At the optB88-vdW on rev-vdW-DF2 geometries level, an ordered monolayer of the phosphonic acid C11H25O4P (R-PO(OH)2 → RPO3H* + ½ H2, R = 11-hydroxyundecyl) on clean Ir(111) (grafting density 4.49 molecules/nm², 2 per simulation cell) (remark: not checked against measurements; a thicker slab probably binds a little more strongly) shows an average reaction energy per adsorbate (uncoated surface and gas as reference, negative = favourable) of -2.64 eV.

According to optB88-vdW on rev-vdW-DF2 geometries, an ordered monolayer of the thiol C18H38S (R-SH → RS* + H*, R = octadecyl, H* on a surface anion) on bare β-Ga2O3(010) (1.46 molecules per nm², 1 per cell) (remark: not checked against measurements; the uncoated surface has a lower, rebuilt form; includes a rearrangement of the surface) has an average reaction energy per adsorbate (uncoated surface and gas as reference, negative = favourable) of -4.83 eV.